First-principles data

With PET-OMat-S (machine-learned potential), we obtain for zinc blende ZnS (+3% equibiaxial strain in (001)) an energy relative to the unstrained structure of 9.695 meV per atom and an average in-plane stress (σxx + σyy)/2 (tensile > 0) of 2.474 GPa.
Calculations on hexagonal diamond Si (space group P63/mmc) (+0.5% uniaxial strain along [11-20]) with PBE yield an energy relative to the unstrained structure of 0.257 meV per atom and a uniaxial tensile stress (negative in compression) of 0.814 GPa.
With EAM (force field), we obtain for tetra-auricupride (AuCu) (+1.5% equibiaxial strain in (001)) an energy relative to the unstrained structure of 0.922 meV per atom and an average in-plane stress (σxx + σyy)/2 (tensile > 0) of 0.613 GPa.
With r²SCAN+D4, we obtain for CaZn2Sb2 (space group P-3m1) (-0.5% equibiaxial strain in (0001)) an energy relative to the unstrained structure of 0.470 meV per atom and an average in-plane stress (σxx + σyy)/2 (tensile > 0) of -0.613 GPa.
Calculations on wurtzite zinc(II) oxide (space group P6_3mc) ((0001) plane strained biaxially by -2.25%, remaining dimensions unchanged) with PET-MAD-S 1.6 (machine-learned potential) yield an energy relative to the unstrained structure of 12.96 meV per atom and an average in-plane stress (σxx + σyy)/2 (tensile > 0) of -8.135 GPa.
Calculations on half-Heusler LiAlSi (-1% equibiaxial strain in (110)) with PBEsol+D3(BJ) yield an energy relative to the unstrained structure of 1.846 meV per atom and an average in-plane stress (σxx + σyy)/2 (tensile > 0) of -1.785 GPa.
Calculations on CdCl2-type cadmium(II) bromide (uniaxial [11-20] strain of +4.5%) with PBE+D3(BJ) yield an energy relative to the unstrained structure of 5.923 meV per atom and a uniaxial tensile stress (negative in compression) of 1.468 GPa.
With MEAM (force field), we obtain for 3C-carborundum (+2% equibiaxial strain in (110)) an energy relative to the unstrained structure of 11.46 meV per atom and an average in-plane stress (σxx + σyy)/2 (tensile > 0) of 8.728 GPa.
Calculations on zinc-blende GaP (space group F-43m) (-3% biaxial strain in the (111) plane) with MACE-MPA-0 (machine-learned potential) yield an energy relative to the unstrained structure of 19.59 meV per atom and an average in-plane stress (σxx + σyy)/2 (tensile > 0) of -5.133 GPa.
With BKS (force field), we obtain for beta-cristobalite silicon dioxide (space group I-42d) ((001) plane strained biaxially by +3%, remaining dimensions unchanged) (remark: doubtful) an energy relative to the unstrained structure of 32.76 meV per atom and an average in-plane stress (σxx + σyy)/2 (tensile > 0) of 9.762 GPa.
Calculations on zinc-blende BP (space group F-43m) (-0.5% uniaxial strain along [110]) with GFN1-xTB (tight binding) yield an energy relative to the unstrained structure of 0.304 meV per atom and a uniaxial tensile stress (negative in compression) of -1.655 GPa.
Calculations on hcp La (space group P63/mmc) (-2.25% biaxial strain in the (10-10) plane) with PET-MAD-S 1.6 (machine-learned potential) yield an energy relative to the unstrained structure of 6.053 meV per atom and an average in-plane stress (σxx + σyy)/2 (tensile > 0) of -1.120 GPa.